Calculated properties

At the harmonic transition-state theory on RPBE//rev-vdW-DF2 level, the reaction Mo(CO)2* → Mo(CO)* + CO* on Mo(321) precovered with 10.8 N per nm² (1.11 nm² cell) (remark: the surface itself rearranges; the layer rearranges into a lower form than its reference; the layer has a lower arrangement that the search missed; the layer rearranges into a higher form than its reference, and a lower one may exist; the search may have missed a lower arrangement of the layer; only an estimate, as no saddle converged) shows a log10 of the backward rate constant in s⁻¹ (300 °C, per site at unit coverages) of 1.1.